DFT results

ScHf2Ge3 in No. 62 / r2SCAN meta-GGA / average energy of a set of vacancies 1.70 eV
BaSr2Be2O3TeSe in No. 146 / HSE06 hybrid DFT / formation energy from the elements -2.55 eV/atom